First-principles data

The (100) surface of WMo (Cmmm) (7.9 Å film) was studied in DFT-PBE (remark: doubtful: it includes the strain energy of another functional's geometry), where its surface energy σ equals 3.72 J m⁻².